According to RPBE//rev-vdW-DF2, the conversion of adsorbed CH3C(O)NCH2 and adsorbed oxygen into adsorbed CH3C(O)NCH and adsorbed OH on Ru(10-15) has a ΔE‡ from the separately adsorbed reactants of 1.82 eV.
At the RPBE//rev-vdW-DF2 level, the reaction CH3C(CH2)(CH3)NH2* + O* → CH3C(CH)(CH3)NH2* + OH* on Mo(110) shows a ΔE‡ from the separately adsorbed reactants of 1.49 eV.